wurtzite GaN (P63mc), Cd on Ga's site next to Mn on Ga's site, charge 0, spin 3/2, about Cs symmetry, nucleus: Ga with 4 N at 1.94 to 1.95 Å, 3.22 Å from the atom with the most spin, mean of 2 alike; r²SCAN on HSE06 geometries; quadrupole coupling eQVzz/h of ⁶⁹Ga: 4.08 MHz; net spin on the atom (in its Voronoi cell): 0.015 electrons
β-Ga<sub>2</sub>O<sub>3</sub> (C2/m), In–vacancy complex (In<sub>Ga</sub>–V<sub>Ga</sub>), charge -2, spin 1/2, on the Ga site with 4 O at a mean 1.84 Å and the Ga site with 6 O at a mean 2.00 Å, about Cs symmetry, nucleus: Ga with 6 O at 1.93 to 2.06 Å, part of the defect, 3.59 Å from the atom with the most spin; DD-PBE0 on HSE06 geometries; quadrupole coupling eQVzz/h of ⁶⁹Ga: 10.1 MHz; net spin on the atom (in its Voronoi cell): 0.000 electrons